DFT results

SnPtTe4 (P2/m), neutral Pt-on-Sn antisite, 24-atom host supercell | PBE | electronic density of states near the Fermi level (within about 0.4 eV): 0.365 states/eV per atom